formula & system & method & remark & result \\
\hline
gaseous SnH2(NH2)2 & name: diamidodihydridotin & r²SCAN-D4//ωB97X-D3(BJ) & not checked against measurements & vertical ionization potential 8.58 eV; adiabatic ionization potential 8.13 eV \\
gaseous SrCp2 & name: bis(cyclopentadienyl)strontium & B2GP-PLYP-D3(BJ)//ωB97X-D3(BJ) & not checked against measurements & vertical ionization potential 7.92 eV; adiabatic ionization potential 7.50 eV; adiabatic electron affinity EA_ad 0.30 eV; vertical photodetachment energy of the anion 0.43 eV \\
gaseous SeMe(SiH3) & name: methyl(silyl)selenium & PBE0-D3(BJ)//ωB97X-D3(BJ) & not checked against measurements & vertical ionization potential 8.68 eV; adiabatic ionization potential 8.46 eV; AEA (anion consists of loosely bound fragments) 0.06 eV; negative-ion vertical detachment energy (ion made up of loosely held fragments) 2.66 eV \\
gaseous MoBr & name: molybdenum monobromide & B2GP-PLYP-D3(BJ)//ωB97X-D3(BJ) & not checked against measurements; includes a large, rough spin-orbit shift & vertical ionization potential 8.01 eV; adiabatic ionization potential 7.98 eV \\
gaseous Co(OMe)2 & name: dimethoxocobalt & r²SCAN-D4//ωB97X-D3(BJ) & not checked against measurements & vertical ionization potential 8.17 eV; adiabatic ionization potential 7.97 eV; EA_v 0.88 eV; adiabatic electron affinity EA_ad 1.20 eV \\
gaseous Ni(acac)2 & name: bis(acetylacetonato)nickel & PBE0-D3(BJ)//ωB97X-D3(BJ) & not checked against measurements; a ground state's spin is unsure & vertical ionization potential 7.62 eV; adiabatic ionization potential 7.66 eV \\
gaseous WCl4 & name: tungsten tetrachloride & ωB97M-V//ωB97X-D3(BJ) & not checked against measurements & vertical ionization potential 8.52 eV; adiabatic ionization potential 8.25 eV; EA_v 1.65 eV; adiabatic electron affinity EA_ad 2.30 eV; vertical photodetachment energy of the anion 2.93 eV \\
gaseous SiCpH & name: (cyclopentadienyl)hydridosilicon & r²SCAN-D4//ωB97X-D3(BJ) & not checked against measurements & vertical ionization potential 8.09 eV; adiabatic ionization potential 7.23 eV; EA_v 0.32 eV; AEA (anion rearranges) 0.70 eV; E(neutral) − E(anion) at the rearranged anion geometry 1.35 eV \\
gaseous SiMe2Br2 & name: dibromodimethylsilane & PBE0-D3(BJ)//ωB97X-D3(BJ) & not checked against measurements; an electronic state is unsure & vertical ionization potential 9.94 eV \\
gaseous Co(SiH3)(CO)2 & name: dicarbonyl(silyl)cobalt & ωB97M-V//ωB97X-D3(BJ) & not checked against measurements; a ground state's spin is unsure; spin-contaminated & vertical ionization potential 8.17 eV; EA_v 1.14 eV \\
gaseous HfCl2(NMe2) & name: dichloro(dimethylamido)hafnium & CCSD(T)//ωB97X-D3(BJ) & not checked against measurements & vertical ionization potential 6.96 eV; adiabatic ionization potential 6.82 eV; EA_v 0.89 eV; adiabatic electron affinity EA_ad 0.97 eV; vertical photodetachment energy of the anion 1.11 eV \\
gaseous AsH2(NCO) & name: (isocyanato)arsine & ωB97M-V//ωB97X-D3(BJ) & not checked against measurements & vertical ionization potential 10.04 eV; adiabatic ionization potential 9.59 eV; adiabatic electron affinity EA_ad 0.69 eV; vertical photodetachment energy of the anion 2.66 eV \\
gaseous Ru(cod) & name: (1,5-cyclooctadiene)ruthenium & ωB97M-V//ωB97X-D3(BJ) & not checked against measurements & vertical ionization potential 6.24 eV; adiabatic ionization potential 6.08 eV \\
gaseous TiOBr & name: bromooxotitanium & r²SCAN-D4//ωB97X-D3(BJ) & not checked against measurements & vertical ionization potential 8.33 eV; adiabatic ionization potential 7.77 eV; EA_v 1.53 eV; adiabatic electron affinity EA_ad 1.67 eV \\
gaseous LaCl & name: lanthanum monochloride & ωB97M-V//ωB97X-D3(BJ) & a ground state's spin is unsure; spin-contaminated; not a one-electron transition, so may not be a spectrum's first strong band & vertical ionization potential 5.64 eV \\
gaseous Ta(CF3)Cl4 & name: tetrachloro(trifluoromethyl)tantalum & r²SCAN-D4//ωB97X-D3(BJ) & not checked against measurements & vertical ionization potential 10.46 eV; adiabatic ionization potential 8.87 eV; EA_v 2.07 eV; adiabatic electron affinity EA_ad 2.51 eV; vertical photodetachment energy of the anion 2.96 eV \\
gaseous Co2(CO)8 & name: dicobalt octacarbonyl & PBE0-D3(BJ)//ωB97X-D3(BJ) & the double hybrid and the other functionals disagree & vertical ionization potential 7.81 eV \\
gaseous CrF4 & name: chromium tetrafluoride & r²SCAN-D4//ωB97X-D3(BJ) & not checked against measurements & vertical ionization potential 11.61 eV; adiabatic ionization potential 11.38 eV; EA_v 1.47 eV; adiabatic electron affinity EA_ad 2.76 eV; vertical photodetachment energy of the anion 3.78 eV \\
gaseous AsI & name: arsenic monoiodide & PBE0-D3(BJ)//ωB97X-D3(BJ) & not checked against measurements & vertical ionization potential 8.50 eV; adiabatic ionization potential 8.46 eV; adiabatic electron affinity EA_ad 1.45 eV \\
gaseous MoF5Cl & name: chloropentafluoromolybdenum & B2GP-PLYP-D3(BJ)//ωB97X-D3(BJ) & not checked against measurements & vertical ionization potential 12.75 eV; adiabatic ionization potential 11.50 eV; EA_v 3.73 eV; adiabatic electron affinity EA_ad 4.19 eV; vertical photodetachment energy of the anion 4.41 eV \\
gaseous WO2 & name: tungsten dioxide & ωB97M-V//ωB97X-D3(BJ) & not checked against measurements; spin-contaminated & vertical ionization potential 8.89 eV; adiabatic ionization potential 8.83 eV; EA_v 2.00 eV; adiabatic electron affinity EA_ad 2.18 eV; vertical photodetachment energy of the anion 2.40 eV \\